DFT results

| compound | symmetry | case | functional | remark | result |
|---|---|---|---|---|---|
| a-In–Ga–Zn–O with cation ratio In:Ga:Zn = 3:1:2 | - | In atom (bonded to 5 O; 3.41 Å from the defect) at an O vacancy (charge +2; the missing O was bonded to 1 In, 1 Ga and 1 Zn; nearest metals Zn at 1.8 Å, Ga at 2.0 Å, In at 2.6 Å, In at 3.3 Å and In at 3.4 Å) | r2SCAN | not checked against measurements; a learned potential made the glass; the structure isn't a minimum in HSE06; without the cell's charged background, about 0.2 eV higher per unit of positive charge; with the core hole its sign may differ | initial-state In 1s core-level shift (CLS) from the mean In binding energy in the defect-free film 0.39 eV; change in the atom's initial-state In 1s binding energy on introducing the defect -0.02 eV |
| amorphous Ga2O3 | - | Ga atom (bonded to 4 O; to 5 O without the defect; 2.20 Å from the defect) at an O vacancy (charge +2; the missing O was bonded to 3 Ga; nearest metals Ga at 1.9 Å, Ga at 2.2 Å, Ga at 2.9 Å, Ga at 3.0 Å and Ga at 3.2 Å) | HSE06 on r²SCAN geometries | such values missed their lab check; a learned potential made the glass; includes a lasting rearrangement of the glass | gallium-71 quadrupolar coupling C_Q 19.2 MHz |
| β-Si₃N₄(0001) terminated with 6.0 NH₂ and 6.0 NH groups per nm² | - | reaction N-H* + VCl4 → N-VCl3* + HCl (first ligand exchange), in-plane supercell area 1.50 nm² | transition-state theory on HSE06-D3(BJ)//r²SCAN+rVV10 with a ωB97M-V cluster correction | r2SCAN+rVV10 missed its lab check on barriers; a lower path may exist | lg(k/s⁻¹), adsorbed state → TS, at 400 °C 6.1 |
| amorphous indium-gallium oxide (2:1 In:Ga) | - | Ga atom (bonded to 5 O at 1.83 to 2.06 Å), pristine structure from quench run 6 | r2SCAN | such values missed their lab check; a learned potential made the glass | gallium-71 quadrupolar coupling C_Q -15.8 MHz; asymmetry ηQ of the quadrupole coupling tensor 0.62 |
| amorphous gallium-zinc oxide (1:2 Ga:Zn) | - | Ga atom (bonded to 4 O; 2.63 Å from the defect) at an O vacancy holding two H (charge +2; as one H on metal and a hydroxyl; the missing O was bonded to 4 Zn; nearest metals Zn at 1.8 Å, Zn at 1.9 Å, Zn at 2.1 Å, Zn at 2.4 Å and Zn at 3.4 Å) | LAK on r²SCAN geometries | such values missed their lab check; a learned potential made the glass | gallium-71 quadrupolar coupling C_Q 13.1 MHz |
| OOH adsorbed on the (0001) surface of Ru precovered with 3.1 Me-amd per nm² | - | 1.59 nm² cell, Me-amd: N,N'-dimethylacetamidinate | RPBE//rev-vdW-DF2 | the same calculation in rev-vdW-DF2 missed its lab check on clean surfaces; an adsorbed state may be short-lived; a bond is so stretched that an adsorbate may be little more than its pieces; includes a transfer of charge that depends on the cell, and is probably overstated; the clean surface was searched harder than the layer; the clean surface's cell may differ in width | weakening of adsorption relative to the clean surface (positive if weaker) 0.69 eV |
| cubic ordered ZnSe₀.₂₅S₀.₇₅ | No. 215 | Te_Se defect, ordered compound, μi set to the pure elements | HSE06 | not checked against measurements | defect formation enthalpy with the Fermi energy at midgap 0.99 eV; most stable charge state with the Fermi level at midgap 0.00 e; formation energy at the VBM for charge state 0 0.99 eV |
| Zn(C₂H₅)₂ on (CH₃)₃CN/Mo(110) at a precoverage of 2.9 (CH₃)₃CN/nm² | - | slab cell with a surface area of 1.75 nm² | rev-vdW-DF2 | this method missed its lab check on clean surfaces; an adsorbed state may be short-lived; only a state on top of the layer, and a chemisorbed one may have been missed; it may split as it lands | adsorption energy, with more negative values meaning stronger binding -0.39 eV |
| corundum (aluminium oxide) | - | N_O-Cuᵢ associate, charge +3, spin 3/2, about C1 symmetry, nucleus: O with 4 Al at 1.90 to 2.12 Å and 1 Cu at 1.91 Å, 2.73 Å from the atom with the most spin | DD-PBE0 on HSE06 geometries | - | a_iso(¹⁷O) -15.1 MHz; ¹⁷O anisotropic HFCC A_aniso (A∥ = A_iso + 2A_aniso) -10.4 MHz; ¹⁷O NQCC -3.49 MHz; local spin population from Voronoi analysis 0.164 electrons |
| amorphous gallium-zinc oxide (1:1 Ga:Zn) | - | Ga atom (neighbours O at 1.87, 1.89, 1.92, 1.95 and 2.19 Å; nearest metal Zn at 2.85 Å; 4.44 Å from the defect) at an O vacancy holding one H (charge 0; as H on metal; the missing O was bonded to 2 Ga and 1 Zn; nearest metals Ga at 1.8 Å, Ga at 1.8 Å, Ga at 3.5 Å, Zn at 3.6 Å and Zn at 3.6 Å) | HSE06 on r²SCAN geometries | a learned potential made the glass; this form is never the stable one in HSE06 | s contribution to the local spin moment in the PAW sphere 0.002 electrons; p component of the local spin magnetization in the PAW sphere 0.001 electrons; local d spin magnetization in the PAW sphere 0.000 electrons |
| Ir(cyclo[CCHCHCHCH]) adsorbed on Ir(100) | - | - | rev-vdW-DF2 | this method missed its lab check; an adsorbate's ring lies on the surface, and has nearly left its metal | formation energy referenced to solid Ir and gas-phase CH₄ and H₂ 4.71 eV |
| wurtzite AlN | P63mc | Ti on Al's site next to Zr on Al's site, charge -1, spin 1/2, about Cs symmetry, nucleus: Al with 4 N at 1.85 to 1.91 Å, 4.08 Å from the atom with the most spin, mean of 2 alike | PBEsol on HSE06 geometries | the ground state is unsure; the isotropic part lacks core polarization | ²⁷Al isotropic hyperfine coupling constant -2.70 MHz; ²⁷Al dipolar hyperfine coupling b (A∥ = a_iso + 2b) 1.35 MHz |